First-principles data

W3Co4Ag (P3m1, trigonal) by EAM (force field) -> Hill-averaged shear modulus GH 48.08 GPa, E_Hill 130.7 GPa, elastic stiffness coefficient c11 213.8 GPa, elastic stiffness coefficient c12 143.9 GPa, elastic stiffness coefficient c13 101.2 GPa, elastic stiffness coefficient c33 270.6 GPa
MnCoPt6Ni6 (Cm, monoclinic) by MACE-MPA-0 (machine-learned potential) -> Hill-averaged shear modulus GH 82.91 GPa, E_Hill 220.2 GPa, VRH Poisson's ratio 0.328, longitudinal sound velocity vl (polycrystalline) 4.743 km/s, transverse sound velocity vt of the polycrystalline aggregate 2.399 km/s, Debye temperature ΘD from the average sound velocity 336.5 K
Ru7Co (Fm-3m) by SevenNet-l3i5 (machine-learned potential) -> Hill-averaged shear modulus GH 90.73 GPa, E_Hill 248.1 GPa, elastic stiffness coefficient c11 384.8 GPa, elastic stiffness coefficient c12 273.6 GPa, elastic stiffness coefficient c44 126.0 GPa, VRH Poisson's ratio 0.367
Ba2TlVO6 (R-3, rhombohedral), in the Ba2TlNbO6 lattice by PET-OMAD-S (machine-learned potential) -> Hill-averaged shear modulus GH 34.20 GPa, E_Hill 91.00 GPa, elastic stiffness coefficient c11 131.1 GPa, elastic stiffness coefficient c12 74.37 GPa, elastic stiffness coefficient c13 59.08 GPa, elastic stiffness coefficient c33 158.8 GPa
CaClI (C2/m, monoclinic) by r2SCAN+D3(BJ) -> Hill-averaged shear modulus GH 5.43 GPa, E_Hill 14.54 GPa, VRH Poisson's ratio 0.339
rock-salt ScP (Fm-3m) by MACE-MPA-0 (machine-learned potential) -> Hill-averaged shear modulus GH 73.77 GPa, E_Hill 178.2 GPa, elastic stiffness coefficient c11 239.6 GPa, elastic stiffness coefficient c12 32.59 GPa, elastic stiffness coefficient c44 58.65 GPa, VRH Poisson's ratio 0.208
HfTiO4 (Cmmm) by BEEF-vdW -> Hill-averaged shear modulus GH 106.3 GPa, E_Hill 272.4 GPa, VRH Poisson's ratio 0.281, longitudinal sound velocity vl (polycrystalline) 7.150 km/s, transverse sound velocity vt of the polycrystalline aggregate 3.943 km/s
MgHfPtZn (P-42m) by PET-OMat-S (machine-learned potential) -> Hill-averaged shear modulus GH 42.83 GPa, E_Hill 114.7 GPa, maximum zone-centre vibrational frequency of the computational cell 278.9 cm⁻¹, relative energy E_rel (reference: F-43m ordering) 26.50 meV/atom, VRH Poisson's ratio 0.339, longitudinal sound velocity vl (polycrystalline) 3.978 km/s
NbTaGe (I4/mmm, tetragonal) by PET-OMat-S (machine-learned potential) -> Hill-averaged shear modulus GH 33.00 GPa, E_Hill 92.90 GPa, elastic stiffness coefficient c11 187.7 GPa, elastic stiffness coefficient c12 184.0 GPa, elastic stiffness coefficient c13 116.0 GPa, elastic stiffness coefficient c33 303.0 GPa
Al6SbAs5 (R3, rhombohedral) by MACE-MPA-0 (machine-learned potential) -> Hill-averaged shear modulus GH 33.11 GPa, E_Hill 86.66 GPa, elastic stiffness coefficient c11 121.4 GPa, elastic stiffness coefficient c12 57.10 GPa, elastic stiffness coefficient c13 44.75 GPa, elastic stiffness coefficient c33 144.7 GPa
ScHf4Tl5 (P4/mmm, tetragonal) by PET-OMat-S (machine-learned potential) -> Hill-averaged shear modulus GH 35.66 GPa, E_Hill 93.37 GPa, elastic stiffness coefficient c11 131.1 GPa, elastic stiffness coefficient c12 56.65 GPa, elastic stiffness coefficient c13 58.08 GPa, elastic stiffness coefficient c33 126.2 GPa
Ta3Pt3Cu4 (P3m1) by MACE-MPA-0 (machine-learned potential) -> Hill-averaged shear modulus GH 46.81 GPa, E_Hill 129.1 GPa, elastic stiffness coefficient c11 259.2 GPa, elastic stiffness coefficient c12 182.4 GPa, elastic stiffness coefficient c13 108.5 GPa, elastic stiffness coefficient c33 282.3 GPa